Calculated properties

r²SCAN predicts that UAs [Pm-3m] has a net magnetization of 0.78 T and a degree of spin polarisation at the Fermi energy of 70 %. r²SCAN+rVV10 gives La4RuN [No. 12] a net magnetization of 0.058 T and a degree of spin polarisation at the Fermi energy of -6 %. r²SCAN predicts that Ni2FeO4 [No. 227] has a net magnetization of 0.34 T and a degree of spin polarisation at the Fermi energy of -100 %. r²SCAN predicts that Mn3O5 [P-1] has a net magnetization of 0.003 T and a degree of spin polarisation at the Fermi energy of -44 %. r²SCAN gives Sr3NiRhO6 [No. 167] a net magnetization of 0.080 T and a degree of spin polarisation at the Fermi energy of 100 %. r²SCAN predicts that VO2 [No. 61] has a net magnetization of 0.38 T and a degree of spin polarisation at the Fermi energy of 100 %. r²SCAN gives Sr4Ti4O11 [No. 38] a net magnetization of 0.092 T and a degree of spin polarisation at the Fermi energy of 62 %. r²SCAN gives LuNi2O4 [No. 227] a net magnetization of 0.45 T and a degree of spin polarisation at the Fermi energy of 100 %. r²SCAN+rVV10 gives Ba2RhGa [No. 160] a net magnetization of 0.030 T and a degree of spin polarisation at the Fermi energy of 7 %. r²SCAN+rVV10 gives EuYbH2I2 [No. 99] a net magnetization of 0.57 T. r²SCAN+rVV10 gives Ba6IrO2 [C2/c] a net magnetization of 0.020 T and a degree of spin polarisation at the Fermi energy of 10 %. r²SCAN predicts that V3Te4 [No. 12] has a net magnetization of 0.48 T and a degree of spin polarisation at the Fermi energy of 98 %.